Simulation summary

formula & symmetry & theory & remark & formation energy from the elements [eV per atom] \\
\hline
Hf$_2$TeSe$_5$ & Pm & rVV10 & - & -0.89 \\
TiTaCSi & Pmm2 & HSE & - & -0.34 \\
Ba$_2$IrO$_3$ & Immm & SevenNet-0 (machine-learned potential) & - & -1.90 \\
Cs$_2$LiAlF$_6$ & P$\bar{3}$m1 & GGA-PBEsol & - & -3.21 \\
Sc$_3$Ru$_2$Si & P4/mmm & GGA-PBEsol & - & -0.65 \\
HgCd$_4$Se$_4$Te & Imm2 & GGA-PBEsol & - & -0.45 \\
Ga$_3$PO$_7$ & R3m & r2SCAN+D4 & - & -2.26 \\
Al$_2$B$_2$P$_3$Sb & R3m & TM & - & -0.10 \\
InAlPSb & Cm & LDA & - & -0.21 \\
CaGe4O9 & C2 & LDA & doubtful: it includes the strain energy of another functional's geometry & -2.18 \\
MnIrPtAl & F$\bar{4}$3m & HSE & - & -0.89 \\
NaGaSeTe & I2$_1$2$_1$2$_1$ & rev-vdW-DF2 & doubtful: it includes the strain energy of another functional's geometry & -0.67 \\